DFT results

Formula; System; Theory; Alloy formation energy referenced to the corresponding Mo2SeS3 and Mo2Te3Se sheets [meV/atom]
Mo4Te5Se2S; isolated sheet; Stillinger-Weber (force field); 17.48